[HSE06@PBE] Ga2Al2PAs3 (P3m1): theoretical widest gap near the Fermi level = 1.698 eV, theoretical gap between filled and empty levels = 1.698 eV
[DFT (r2SCAN)] AlIn3N4 (P3m1), neutral N vacancy (site 3 of 4), 32-atom simulation cell: theoretical widest gap near the Fermi level = 1.156 eV, theoretical gap between filled and empty levels = 0.000 eV